Q: What does PBEsol give for Sb4Te5Se (space group Cm)?
A: The length of lattice vector a is 19.96 Å, the lattice parameter b is 4.228 Å, the cell parameter along the c axis is 7.323 Å, the crystal density is 6.520 g cm⁻³, the mean NN distance is 2.958 Å and the conventional unit cell angle β is 97.07 °.

Q: What does PBEsol give for Pt2Pd2Te7S (space group No. 156) (well-separated dopants)?
A: The length of lattice vector a is 7.969 Å, the cell parameter along the c axis is 10.17 Å and the closest separation of the S atom pair is 5.031 Å.

Task: estimate the LDA result for an I atom occupying a Br lattice site in Cs4Cl3Br (space group No. 47) (1 out of 4).
Answer: length of lattice vector a 4.044 Å, lattice parameter b 5.732 Å, cell parameter along the c axis 11.40 Å, mean distance between the dopant and its 8 nearest neighbours 3.611 Å and ΔV_atom/V_atom 1.611 %

Task: estimate the PBEsol result for VReSi4 (space group C2/m).
Answer: length of lattice vector a 8.277 Å, lattice parameter b 3.133 Å, cell parameter along the c axis 6.299 Å, crystal density 7.679 g cm⁻³, mean NN distance 2.523 Å and conventional unit cell angle β 112.3 °

Q: What does r2SCAN give for In4GaAlSb6 (space group No. 6)?
A: The length of lattice vector a is 7.860 Å, the lattice parameter b is 4.548 Å and the cell parameter along the c axis is 11.11 Å.

Q: What does PBEsol give for a Se atom occupying an As lattice site (next to 1 Ga and 3 In) in InGaPAs (space group No. 156) (1 out of 8)?
A: The length of lattice vector a is 4.082 Å, the cell parameter along the c axis is 13.43 Å, the mean distance between the dopant and its 4 nearest neighbours is 2.650 Å and the ΔV_atom/V_atom is 0.712 %.

Q: What does PBE+D3(BJ) give for WS3 (space group P4/ncc)?
A: The length of lattice vector a is 5.819 Å, the cell parameter along the c axis is 11.05 Å, the crystal density is 4.969 g cm⁻³, the mean NN distance is 2.200 Å and the mean interlayer spacing ⟨d⟩ is 5.527 Å.

Q: What does PBE give for substitutional Ti in α-Cr (1 out of 32) (remark: doubtful)?
A: The length of lattice vector a is 2.856 Å, the mean distance between the dopant and its 8 nearest neighbours is 2.521 Å and the ΔV_atom/V_atom is 1.082 %.

Q: What does r²SCAN+D3(BJ) give for a Ta atom occupying a W lattice site in WMoS4 (space group No. 187) (1 out of 4)?
A: The length of lattice vector a is 3.196 Å, the cell parameter along the c axis is 12.20 Å, the mean distance between the dopant and its 6 nearest neighbours is 2.432 Å and the ΔV_atom/V_atom is 0.392 %.

Task: estimate the PBEsol result for a P atom occupying a Te lattice site (next to 1 Cu and 3 Ga) in CuGaTe2 (space group No. 160) (P doping level: 25%).
Answer: length of lattice vector a 4.054 Å, cell parameter along the c axis 20.57 Å, mean distance between the dopant and its 4 nearest neighbours 2.381 Å and ΔV_atom/V_atom -9.316 %

Q: What does PBE give for P substituting for Te in MnNiSeTe (space group P3m1) (11.1% P)?
A: The length of lattice vector a is 3.847 Å, the cell parameter along the c axis is 5.740 Å, the mean distance between the dopant and its 6 nearest neighbours is 2.271 Å and the ΔV_atom/V_atom is -2.421 %.

Q: What does r2SCAN give for Hg2Zn4Se5Te (space group No. 156)?
A: The length of lattice vector a is 4.148 Å and the cell parameter along the c axis is 20.80 Å.

Task: estimate the PBE result for Hf substituting for Zr in Ba2ZrTiO6 (space group P4mm) (1 in 4).
Answer: length of lattice vector a 5.806 Å, cell parameter along the c axis 4.240 Å, mean distance between the dopant and its 6 nearest neighbours 2.104 Å and ΔV_atom/V_atom -0.353 %

Q: What does PBEsol give for TaNbN (space group Cm)?
A: The length of lattice vector a is 5.263 Å, the lattice parameter b is 9.116 Å, the cell parameter along the c axis is 4.932 Å and the conventional unit cell angle β is 90.01 °.

Q: What does PBEsol give for Mg substituting for In in PtIn2 (space group Fm-3m) (25% Mg)?
A: The length of lattice vector a is 6.328 Å, the mean distance between the dopant and its 4 nearest neighbours is 2.742 Å and the ΔV_atom/V_atom is -1.498 %.

Task: estimate the r2SCAN result for a Bi atom occupying a Hf lattice site (site 1 of 2) in Hf3SnO8 (space group No. 71) (1 out of 6).
Answer: length of lattice vector a 6.503 Å, lattice parameter b 6.832 Å, cell parameter along the c axis 6.860 Å, mean distance between the dopant and its 6 nearest neighbours 2.200 Å and ΔV_atom/V_atom 2.775 %